- Ga2Al3P2As3 (Cm), (010) surface, 5.9 Å film: GGA-PBEsol surface formation energy 0.87 J/m²
- (0001)-oriented α-magnesium metal surface, 12.8 Å film: GGA-PBE (remark: doubtful: it includes the strain energy of another functional's geometry) surface formation energy 0.51 J/m²; vs experiment: Mg (P63/mmc): mean surface energy 0.79 J/m²
- (100)-oriented Ga<sub>3</sub>PSb<sub>2</sub> surface (I-4m2), 6.3 Å film: PET-OMAD-S+D3(BJ) (machine-learned potential) surface formation energy 0.87 J/m²
- (11-20)-oriented TlAlSSe surface (R3m), 7.3 Å film: PET-OMAD-S (machine-learned potential) surface formation energy 0.20 J/m²
- Li2Ag2Cl3Br (R3m), (11-20) surface, 3.8 Å film: PET-OMat-S (machine-learned potential) surface formation energy 0.03 J/m²
- CaZn3O4 (Amm2), (010) surface, 3.9 Å film: PBEsol+D3(BJ) (remark: doubtful: it includes the strain energy of another functional's geometry) surface formation energy 2.76 J/m²
- AgCu2Al3 (C2), (100) surface, 4.5 Å film: EAM (force field) surface formation energy 1.18 J/m²
- ScInN2 (R-3m), (11-20) surface, 6.5 Å film: MACE-MPA-0 (machine-learned potential) surface formation energy 1.59 J/m²
- (010)-oriented MnSbS<sub>2</sub>Br surface (C2/m), 5.7 Å film: PET-OMat-S (machine-learned potential) surface formation energy 0.46 J/m²
- hexagonal La2O2S (P-3m1), (11-20) surface, 10.2 Å film: PBE+D3 (remark: doubtful: it includes the strain energy of another functional's geometry) surface formation energy 1.14 J/m²
- (111)-oriented bcc iron surface (Im-3m), 5.6 Å film: WC (remark: doubtful: it includes the strain energy of another functional's geometry) surface formation energy 3.24 J/m²; vs experiment: Fe (Im-3m): mean surface energy 2.1 J/m² (generally measured just below the melting point)
- (100)-oriented PtNi<sub>6</sub> surface (C2/m), 15.0 Å film: GGA-PBEsol surface formation energy 2.70 J/m²
- (100)-oriented Ti<sub>3</sub>VCN surface (Imm2), 4.1 Å film: GGA-PBE surface formation energy 1.99 J/m²
- (10-11)-oriented hcp rhodium metal surface, 10.3 Å film: GGA-PBEsol surface formation energy 2.54 J/m²
- Ta3CN2 (Amm2), (010) surface, 13.5 Å film: PET-MAD-S 1.6 (machine-learned potential) surface formation energy 3.50 J/m²
- Li4Cl3Br (R-3m), (11-20) surface, 9.3 Å film: PET-OMat-S (machine-learned potential) surface formation energy 0.28 J/m²
- (100)-oriented Y<sub>2</sub>Ni<sub>2</sub>Al surface (Immm), 8.3 Å film: AM05 surface formation energy 1.68 J/m²
- (010)-oriented RbKLa<sub>2</sub>Te<sub>4</sub> surface (C2/m), 4.7 Å film: PET-OMat-S (machine-learned potential) surface formation energy 0.33 J/m²
- (0001)-oriented omega-phase zirconium surface, 8.4 Å film: GGA-PBE surface formation energy 2.01 J/m²; vs experiment: Zr (α (hcp), P63/mmc): mean surface energy 1.9 J/m²
- (111)-oriented tantalum metal surface (Im-3m), 3.8 Å film: GGA-PBE surface formation energy 2.64 J/m²; vs experiment: Ta (Im-3m): mean surface energy 2.5 J/m² (solid-vapor, at the melting point)
- (11-20)-oriented NiCu surface (P-6m2), 8.6 Å film: GGA-PBEsol surface formation energy 2.38 J/m²
- (100)-oriented theta-aluminum oxide surface (C2/m), 5.8 Å film: GGA-PBEsol (remark: doubtful: it includes the strain energy of another functional's geometry) surface formation energy 0.75 J/m²; vs experiment: Al2O3 (phase not stated): mean surface energy 0.905 J/m² (face)
- (11-20)-oriented CdZn<sub>3</sub>O<sub>4</sub> surface (P3m1), 6.6 Å film: GGA-PBEsol surface formation energy 0.86 J/m²
- (11-20)-oriented Li<sub>4</sub>SSe surface (R-3m), 4.2 Å film: PET-OMat-S (machine-learned potential) surface formation energy 0.41 J/m²
- Cu2AsBr (11-20) (P3m1), slab thickness = 3.5 Å: PET-OMAD-S (machine-learned potential) surface formation energy 0.29 J/m²
- (100)-oriented lithium gallium sulfide surface (Pmn2<sub>1</sub>), 5.7 Å film: GGA-PBEsol surface formation energy 0.45 J/m²
- (11-20)-oriented GaAlAs<sub>2</sub> surface (P3m1), 10.0 Å film: GGA-PBEsol surface formation energy 0.67 J/m²
- (100)-oriented Si<sub>3</sub>C<sub>2</sub>Ge surface (I-4m2), 9.7 Å film: r²SCAN surface formation energy 1.18 J/m²
- (001)-oriented Ti<sub>2</sub>MoSi<sub>6</sub> surface (C222), 19.4 Å film: PET-OMat-S (machine-learned potential) surface formation energy 1.71 J/m²
- (001)-oriented VW<sub>2</sub>Si<sub>6</sub> surface (Immm), 14.3 Å film: r²SCAN (remark: doubtful: it includes the strain energy of another functional's geometry) surface formation energy 2.97 J/m²
- (001)-oriented aluminum nitride surface (Fm-3m), 6.1 Å film: r²SCAN surface formation energy 1.56 J/m²
- (100)-oriented Cu3Ti-type Cu<sub>3</sub>Sn surface, 4.3 Å film: GGA-PBEsol surface formation energy 1.09 J/m²